Calculated properties

Within r²SCAN, SrCaLa2Sb2Te2 (I4/mmm, tetragonal) is found to have a modulus of rigidity (G) of 29 GPa and a modulus of elasticity of 71 GPa.
Fe4AlB6 (Cmmm, orthorhombic) was studied in r²SCAN, where its modulus of rigidity (G) equals 119 GPa and its modulus of elasticity equals 293 GPa.
Pr2TeSe2 (I-42d) was studied in r²SCAN+rVV10, where its modulus of rigidity (G) equals 31 GPa and its modulus of elasticity equals 79 GPa.
Within r²SCAN, delafossite YCuO2 (R-3m, rhombohedral) is found to have a modulus of rigidity (G) of 37 GPa and a modulus of elasticity of 101 GPa.